Computed values

Cd31TcTe24Se8 [Cmm2, No. 35] / r2SCAN+rVV10 / ρ_calc: 5.74 g/cc / decomposition energy (negative if stable): 42 meV/atom / energy of cohesion: 2.54 eV atom⁻¹ / electronic density of states at the Fermi level N(E_F): 0.00 per eV per atom